Simulation summary

SrCa3Ag3Pd in Pmm2, No. 25
functional: DFT-r2SCAN
average distance d_avg from Ag to the 14 nearest atoms: 3.423 angstrom

Co6CuAg2Al6 in Fmmm, No. 69
functional: DFT-PBEsol
average distance d_avg from Ag to the 14 nearest atoms: 2.856 angstrom